HSE06 run on zinc-blende boron monophosphide, titanium in an interstitial position (remark: a lower state may be missing; less sure for a partly filled d or f shell; this method missed its lab check) finished: (2+/+) double donor level above the valence band = 0.37 eV, (2+/+) double donor level below the conduction band = 1.60 eV, (+/0) donor level above the valence band = 1.35 eV, (+/0) donor level below the conduction band = 0.61 eV, (0/-) acceptor level above the valence band = 1.75 eV, (0/-) acceptor level below the conduction band = 0.21 eV
r2SCAN + T-matrix and Boltzmann transport run on 4H-carborundum, copper in an interstitial position, 4H, q = +1, without phonon-carrier scattering, n_def = 1×10²⁰ cm⁻³ (remark: this method missed its lab check on dopants that give free carriers; the defect's scattering is probably a little low) finished: κ_lat perpendicular to c at 300 K = 194 W/m·K, c-axis lattice thermal conductivity κL at 300 K = 166 W/m·K
r2SCAN+rVV10 run on hydroxyl-terminated α-Al2O3(0001) (15.3 μ-OH/nm²), band of the O-H stretch of hydrogen-bonded OH bonded to two Al (2 modes per cell) at the reacting site before the step O-H* + MoOCl4 → O-MoOCl3* + HCl, computational cell 1.4 nm² in area finished: avg. bond length (stretching bonds) = 0.973 Å, Cartesian harmonic force constant k coupling the two atoms along their bond = 43.7 eV/Å², length of the H···O hydrogen bond = 2.08 Å
RPBE on rescaled r2SCAN geometries run on TiAl (titanium monoaluminide) in P4/mmm, P bound to the Al vacancy, P neighbouring 8 Ti and 4 Al, vacancy creation included, P from PH3 precursor giving off H2, Al removed to its elemental phase (remark: not checked against measurements; run without spin, though r2SCAN would give the crystal moments) finished: dissolution energy neglecting zero-point vibrations = -0.24 eV, heat of solution with the ZPE correction calculated in r2SCAN = -0.44 eV